DFT results

Compound	Case	Method	Remark	Segregation energy from a substitutional site in bulk WSi2 (negative if bound) (most stable site) [eV]
Ru replacing Si at the (211) twin in C11b-structured WSi2	one solute atom per 0.85 nm²	r2SCAN	not checked against measurements; the solute relaxes over 1 Å off that site	-2.80